Calculated properties

DFT-PBEsol predicts that Ag3Zn3Sn2 intermetallic (space group Pm) has a formation enthalpy of 0.02 eV per atom.

DFT-PBE predicts that scandium indium gallium nitride (Sc2In2GaN5) (space group Cm) (remark: doubtful: it includes the strain energy of another functional's geometry) has a formation enthalpy of -0.57 eV per atom.

PET-MAD-S 1.6 (machine-learned potential) gives ordered NbS1.5Te0.5 (space group P3m1) (remark: doubtful: it includes the strain energy of another functional's geometry) a formation enthalpy of -1.05 eV per atom.

DFT-PBEsol gives B4NPAs2 (space group R3m) a formation enthalpy of -0.02 eV per atom.

DFT-PBEsol gives calcium scandium niobium oxide (Ca2ScNbO6) (space group P4/mmm) a formation enthalpy of -3.06 eV per atom.

DFT-PBE gives zirconium cobalt germanide (Zr2CoGe4) (space group Cmcm) a formation enthalpy of -0.58 eV per atom.

PET-OMat-S (machine-learned potential) predicts that PtNi3GeSi3 (space group Pm) has a formation enthalpy of -0.46 eV per atom.

optB88-vdW gives Cd3SSe2 (space group I-4m2) a formation enthalpy of -0.67 eV per atom.